Computed values

r2SCAN predicts that MgNaRbO2 (C2/c) (-1.5% (001) biaxial strain) has a theoretical minimum direct band gap of 3.513 eV.
DD-RSH-CAM predicts that GaPOTeSe2 (P1) has a theoretical minimum direct band gap of 2.680 eV.
PET-OMAD-S (machine-learned potential) predicts that PbGe8Si3 (P3m1) has an average volume per atom of 23.3 Å3/atom.
r²SCAN+rVV10 gives SrAu2GaSn (Imm2) an E_f of -0.58 eV/atom.
PET-MAD-S 1.6 (machine-learned potential) gives AlCuCa (P-62m) a bulk modulus of 59 GPa.
mBEEF predicts that Bi2Ag2SeTe3 (C2/m) (remark: doubtful: it includes the strain energy of another functional's geometry) has an E_f of -0.14 eV/atom.
PBEsol gives AlInS2 (C2/c) a softest optical mode frequency at q = 0 (negative if unstable) of 25.58 cm-1.
HISS+SOC gives Al4AuCu3 (P4/mmm) a mean density of states in a window of roughly ±0.2 eV centred on EF of 0.232 states/eV per atom.
HISS gives WVCN (Amm2) an average volume per atom of 9.3 Å3/atom.
r2SCAN gives MgCa2N2 (C2/m) (keeping the Ca2MnN2 lattice) (remark: without LO-TO splitting) a highest phonon wavenumber at q = 0 (without LO–TO splitting) of 687 cm-1.
HSE06 gives GaAlPBi (P-4m2) a theoretical minimum direct band gap of 0.363 eV.
PBEsol gives GdGaAl3 (Fmm2) an average volume per atom of 19.2 Å3/atom.
GW (G₀W₀@r²SCAN) predicts that MgCu2GeTe2Se2 (Fmm2) has a theoretical VBM–CBM gap of 0.61 eV.
r2SCAN predicts that Al3InSb3As (P3m1) has an E_f of -0.29 eV/atom.
HSE06 predicts that TaTlCsSI5 (Imm2) has a ρ of 5.030 g/cm^3, an average nearest-neighbor distance ⟨dNN⟩ of 2.900 Å, a lattice parameter along the a axis of 7.961 Å, a lattice constant b of 8.188 Å, a c of 12.00 Å and a Cs–neighbour distance averaged over the 12 closest atoms of 4.116 Å.
vdW-DF2 gives Ba2ScAsS2O4 (I4/mmm) an average volume per atom of 18.3 Å3/atom.
PET-MAD-S 1.6+D3(BJ) (machine-learned potential) predicts that SnMgF6 (Fm-3m) has a bulk modulus of 82 GPa.
HSE06 gives AuBa2Si (R3m) a softest optical mode frequency at q = 0 (negative if unstable) of 61.94 cm-1.
BEEF-vdW gives CdMg3O4 (Cmmm) an electron effective mass of 0.28 m₀.
HISS gives Ga4Te3Se3 (P1) (at a pressure of 2 GPa) an average volume per atom of 26.9 Å3/atom.
PBEsol predicts that Ga2In2ScN5 (Imm2) has a theoretical VBM–CBM gap of 0.75 eV.
PBEsol predicts that SrNb2Ir2 (I4/mmm) has a mean density of states in a window of roughly ±0.2 eV centred on EF of 0.492 states/eV per atom, an arithmetic mean of the Voigt and Reuss shear moduli of 57.49 GPa, a polycrystalline Young's modulus (Hill) of 152.6 GPa, an elastic stiffness constant C11 of 243.3 GPa, an elastic stiffness constant C12 of 119.8 GPa and an elastic stiffness constant C13 of 104.0 GPa.
HSE06 gives CuPdLa2Ge2 (P-6m2) (at a pressure of 3 GPa) (remark: without LO-TO splitting) a highest phonon wavenumber at q = 0 (without LO–TO splitting) of 231 cm-1.
PBEsol gives Mn2MgSe2Te (Imm2) (keeping the MgZn2Se2Te lattice) (remark: without LO-TO splitting) a highest phonon wavenumber at q = 0 (without LO–TO splitting) of 300 cm-1.
mBEEF predicts that AgSn4 (Ccce) has an average volume per atom of 25.2 Å3/atom.
HSE12 gives GaNaAs (C2/m) (at a pressure of 1.5 GPa) a softest optical mode frequency at q = 0 (negative if unstable) of 84.83 cm-1.
SevenNet-l3i5 (machine-learned potential) predicts that Sr2ThLi2Se5 (C2/m) has an average volume per atom of 26.6 Å3/atom.
r2SCAN gives Pt2Ta (I4/mmm) an elastic stiffness constant C13 of 189.1 GPa, an elastic stiffness constant C33 of 471.8 GPa, an elastic stiffness constant C44 of 95.03 GPa and a Poisson's ratio (Hill) of 0.365.
WC predicts that Y2PtAu (P4/mmm) (on the lattice of Ca2PtAu) (remark: doubtful) has a mean density of states in a window of roughly ±0.2 eV centred on EF of 0.729 states/eV per atom and a mean Fermi speed of 5.211 10⁵ m/s.
HSE06 predicts that Bi3Sr6IBr2 (C2/m) has an E_f of -1.49 eV/atom.
DD-RSH-CAM predicts that Zn3HgS4 (R3m) has a theoretical minimum direct band gap of 2.291 eV.
PET-OMat-S (machine-learned potential) predicts that Rh2FeNb3 (P4/mmm) has an arithmetic mean of the Voigt and Reuss shear moduli of 54.31 GPa, a polycrystalline Young's modulus (Hill) of 149.7 GPa, an elastic stiffness constant C11 of 298.5 GPa, an elastic stiffness constant C12 of 139.0 GPa, an elastic stiffness constant C13 of 160.7 GPa and an elastic stiffness constant C33 of 332.3 GPa.